{"compound": "tetragonal MgGa2GeN4", "space_group": "I-42m", "system": "(112) surface plane", "method": "r2SCAN", "remark": "may be polar", "surface energy [J m-2]": 2.61}